First-principles data

Within r2SCAN, Cr4FeCoAl6 (space group #38) (at the lattice parameters of FeRu4CoAl6) (remark: doubtful) is found to have a total magnetic moment per atom of 1.00 μB per atom.